Simulation summary

| formula | system | functional | result |
|---|---|---|---|
| second intermediate in the aqueous cleavage of the Si-N bond of SiF3-NH2 (a cluster model of silicon nitride) by HF with H3O⁺ | 3 further explicit waters, etchant at 1 mol/L, its parts already together, associative path; at this point: adduct | B3LYP-D4/C-PCM | Si-N bond distance (bond to the leaving group) 1.925 Å; internuclear separation R(Si–O) of the new bond 1.900 Å; ∠(new ligand–central atom–leaving group) 88 ° |
| first saddle point along the path for aqueous-phase Si–N cleavage by OH⁻ in a Si(NH2)F2–NH2 cluster representing silicon nitride | 3 further explicit waters, etchant at 1 mol/L, associative path; at this point: Si-O forms and H transfer | B3LYP-D4/C-PCM | Si-N bond distance (bond to the leaving group) 1.697 Å; magnitude of the imaginary frequency ν‡ 73 cm^-1; forming Si–O bond distance 3.024 Å; angle of the bond being formed to the leaving-group bond 71 ° |
| the first intermediate in the aqueous cleavage of the Si-N bond of Si(OSi(OH)3)(OH)2-NHSiH3 (a cluster model of nitride with silica on it) by water | 3 further explicit waters, in pure water, associative path; at this point: adduct | B3LYP-D4/C-PCM | Si-N bond distance (bond to the leaving group) 1.952 Å |
| the first transition state in the aqueous cleavage of the Si-N bond of Si(OH)3-NH2 (a cluster model of silicon nitride) by H2PO4⁻ | 3 further explicit waters, etchant at 1 mol/L, associative path; at this point: Si-O forms | B3LYP-D4/C-PCM | Si-N bond distance (bond to the leaving group) 1.866 Å; magnitude of the imaginary frequency ν‡ 54 cm^-1; forming Si–O bond distance 2.630 Å; angle of the bond being formed to the leaving-group bond 179 ° |
| fifth intermediate in the aqueous cleavage of the Si-N bond of Si(NH2)3-N(SiH3)2 (a cluster model of silicon nitride) by H3PO4 | 3 further explicit waters, etchant at 1 mol/L, associative path; at this point: adduct | B3LYP-D4/C-PCM | Si-N bond distance (bond to the leaving group) 2.012 Å |
| third transition state in the aqueous cleavage of the Si-N bond of Si(NHSiH3)2(NH2)-NHSiH3 (a cluster model of silicon nitride) by HF with H3O⁺ | 3 further explicit waters, etchant at 1 mol/L, its parts already together, associative path; at this point: Si-N breaks | B3LYP-D4/C-PCM | Si-N bond distance (bond to the leaving group) 2.492 Å; magnitude of the imaginary frequency ν‡ 156 cm^-1 |
| transition state of the gas-phase reaction Si(CH3)2(N(CH3)2)2 + Si(OH)(OSiH3)3 → Si(CH3)2(N(CH3)2)(OSi(OSiH3)3) + HN(CH3)2 | singlet path; second reactant: a molecular model of a lone silanol; surface modeled: silica | ωB97X-D3(BJ) | interatomic distance R(Si-N) of the cleaving bond 1.92 Å; Mayer bond order for the Si-N bond being cleaved 0.72; interatomic distance R(H-O) of the cleaving bond 1.75 Å; Mayer bond order for the H-O bond being cleaved 0.09; forming Si–O bond length 2.32 Å; Mayer bond order (MBO) of the Si–O bond being formed 0.28 |
| fifth intermediate in the aqueous cleavage of the Si-N bond of Si(NH2)3-N(SiH3)2 (a cluster model of silicon nitride) by H3PO4 with H3O⁺ | 3 further explicit waters, etchant at 1 mol/L, its parts already together, associative path; at this point: adduct | B3LYP-D4/C-PCM | Si-N bond distance (bond to the leaving group) 1.984 Å |
| second intermediate in the aqueous cleavage of the Si-N bond of Si(OH)2-NH in the ring Si(OH)2NH(SiH2NH)3 (a cluster model of silicon nitride) by OH⁻ | 3 further explicit waters, etchant at 1 mol/L, associative path; at this point: adduct | B3LYP-D4/C-PCM | Si-N bond distance (bond to the leaving group) 2.103 Å |
| the fourth intermediate in the aqueous cleavage of the Si-N bond of Si(NH2)F2-NHSiH3 (a cluster model of silicon nitride) by HF with H3O⁺ | 3 further explicit waters, etchant at 1 mol/L, its parts already together, associative path; at this point: adduct | B3LYP-D4/C-PCM | Si-N bond distance (bond to the leaving group) 1.939 Å; internuclear separation R(Si–O) of the new bond 1.755 Å; ∠(new ligand–central atom–leaving group) 91 ° |
| Si(NHSiH3)(OH)2-NHSiH3 dissolved in water | prior to attack on the bond marked by the dash | B3LYP-D4/C-PCM | Si-N bond distance (bond to the leaving group) 1.708 Å |
| first activated complex in the rupture of the Si–N linkage of Si(NH2)3-NHSiH3 (cluster representing silicon nitride) by H2O with the participation of H2SO4 in the aqueous phase | 3 further explicit waters, etchant at 1 mol/L, its parts already together, associative path; at this point: Si-O forms | B3LYP-D4/C-PCM | Si-N bond distance (bond to the leaving group) 1.683 Å; magnitude of the imaginary frequency ν‡ 45 cm^-1; forming Si–O bond distance 2.588 Å; angle of the bond being formed to the leaving-group bond 80 ° |